HoOs2Sn2 (I4/mmm) | MACE-MPA-0 (machine-learned potential) | GH 35.60 GPa | polycrystalline Young's modulus (Hill) 98.42 GPa | second-order elastic constant C11 153.3 GPa | second-order elastic constant C12 113.6 GPa | second-order elastic constant C13 133.5 GPa | second-order elastic constant C33 236.8 GPa
rhombohedral Pb4S3Se (R-3m) | PBE | lattice parameter a 4.284 Å | lattice parameter c 41.99 Å | ρ 7.494 g/cm³ | mean nearest-neighbour (NN) spacing 3.020 Å | shortest S–X distance (X in the first shell) 3.009 Å | largest S–ligand distance in the first coordination shell 3.012 Å
rock-salt PbTe (Fm-3m), +0.8% isotropic strain within the (111) plane | LDA | theoretical direct band gap 0.572 eV; vs experiment: unstrained PbTe (rocksalt, Fm-3m): smallest direct gap = 0.32 eV (300 K)
rhombohedral CrVO3 (R32) | MACE-MPA-0 (machine-learned potential) (remark: without LO-TO splitting) | highest phonon wavenumber at q = 0 (without LO–TO splitting) 700 cm⁻¹
rhombohedral Si5C3Ge2 (R3m), at a pressure of 2.5 GPa | PBEsol | lattice parameter a 3.026 Å | lattice parameter c 50.13 Å | ρ 4.032 g/cm³ | mean nearest-neighbour (NN) spacing 2.071 Å
orthorhombic MgZnSiO4 (Imma) | rigid-ion Morse (force field) | GH 102.8 GPa | polycrystalline Young's modulus (Hill) 261.1 GPa
orthorhombic W3MoS8 (Pmm2), -3.6% biaxial strain parallel to (010), zero out-of-plane strain | PBE+D3(BJ) | E_strain 46.90 meV per atom | direction-averaged in-plane stress σip (positive for tension) -12.66 GPa
Nb2O5 (Pmm2) | PBE | theoretical direct band gap 2.130 eV; vs experiment: Nb2O5 (orthorhombic, Pbam): band gap = 3.5 eV
tetragonal Th2AlH4 (I4/mcm) | vdW-DF-cx (remark: doubtful: it includes the strain energy of another functional's geometry) | E_form -0.48 eV per atom
Nb3Mo3Co7 (R3m), +2% uniaxial strain along [0001], other dimensions held | MACE-MPA-0 (machine-learned potential) | E_strain 5.641 meV per atom | tension-positive uniaxial stress 6.702 GPa
orthorhombic Ag5PS4Cl2 (Amm2), under uniaxial strain of +3% in the [001] direction | r2SCAN | mh* (harmonic average over directions) 1.256 m0
hexagonal Na2MgSn (P6_3/mmc), +2% axial strain along [0001] at fixed cross-section | WC (remark: without LO-TO splitting) | highest phonon wavenumber at q = 0 (without LO–TO splitting) 244 cm⁻¹
rhombohedral Lu4Y2O9 (R3) | MACE-MPA-0 (machine-learned potential) | GH 52.25 GPa | polycrystalline Young's modulus (Hill) 141.2 GPa | second-order elastic constant C11 269.9 GPa | second-order elastic constant C12 150.2 GPa | second-order elastic constant C13 106.5 GPa | second-order elastic constant C33 197.2 GPa
beta-Sn3N4, under uniaxial strain of +1.5% in the [0001] direction | PBE | E_strain 2.469 meV per atom | tension-positive uniaxial stress 3.011 GPa
rhombohedral BiPSTe2 (R3m) | PBE+D3(BJ) | lowest q = 0 optical phonon frequency ν_opt (minus sign if imaginary) 25.89 cm⁻¹
orthorhombic CsSnBr2I (Amm2) | r2SCAN | E_form -1.38 eV per atom
W2Mo2STe7, atomically thin sheet, biaxial in-plane strain ε = +2.25% | PBE+D3(BJ) | mean nearest-neighbour (NN) spacing 2.668 Å | thickness between the outermost atoms 10.44 Å | shortest S–X distance (X in the first shell) 2.389 Å | largest S–ligand distance in the first coordination shell 2.410 Å
rhombohedral Pb2CGe (R3m), applied [0001]–[1-100] shear of +5.4% | SCAN | theoretical band-gap energy 0.00 eV
Mg6SeTe5 (P-3m1) | PBEsol | E_form -0.88 eV per atom
cubic MgAgZn2 (Fm-3m) | PW91 | DOS within ~0.2 eV of EF 0.242 states/eV per atom | mean Fermi velocity ⟨vF⟩ 12.68 10⁵ m/s
trigonal TiMo2ReS8 (P3m1) | PBE+D3(BJ) | E_form -0.91 eV per atom
hexagonal B2NP (P-6m2) | PBE+D3(BJ) | GH 43.45 GPa | polycrystalline Young's modulus (Hill) 112.2 GPa | second-order elastic constant C11 443.0 GPa | second-order elastic constant C12 233.2 GPa | second-order elastic constant C13 -3.08 GPa | second-order elastic constant C33 29.69 GPa
GeSi7 (R3m), -2% biaxial strain in the (0001) plane | GFN1-xTB (tight binding) | average volume per atom 21.6 Å^3/atom
Cd2SnGeO6 (R3) | PBEsol | average volume per atom 11.3 Å^3/atom